r²SCAN predicts that BaLaC in P4/nmm (on the lattice of BaLaO) has a density of states within about 0.2 eV of the Fermi level of 1.020 states/eV per atom.

LAK gives trigonal C2HfTi2 in P3m1 (2.5 GPa) a density of states within about 0.2 eV of the Fermi level of 0.338 states/eV per atom.